According to r2SCAN+rVV10, monoclinic Sr3AsP [P21/c] has a B/G of 1.76, a vl of 4.12 km s⁻¹, a shear-wave speed cs of 2.34 km s⁻¹, an average sound speed v_avg of 2.61 km s⁻¹, a Debye characteristic temperature of 246 K and a minimum phonon thermal conductivity of 0.49 W/(m·K). At the r2SCAN+rVV10 level, orthorhombic BaSrMnTe3 [Pnma] shows a Mn spin moment magnitude (with SOC) of 4.26 Bohr magnetons. According to r2SCAN, SrPtCu [Imma] has an interband part of Im ε(ω) at a photon energy of 0.5 eV of 25, an interband part of Im ε(ω) at a photon energy of 0.75 eV of 36, an interband part of Im ε(ω) at a photon energy of 1 eV of 53, an interband part of Im ε(ω) at a photon energy of 1.25 eV of 38, an interband part of Im ε(ω) at a photon energy of 1.5 eV of 24 and an interband part of Im ε(ω) at a photon energy of 2 eV of 18. According to r2SCAN+U, triclinic MgCrSF5 [P-1] has a Neel temperature of 24 K, a TMF of 69 K and a Curie-Weiss temperature θCW of -58 K.